Computed values

NiP2 (P21/c) was studied in DFT (LDA) (remark: doubtful: it includes the strain energy of another functional's geometry), where its ΔE relative to the pyrite structure equals 132.7 meV atom⁻¹.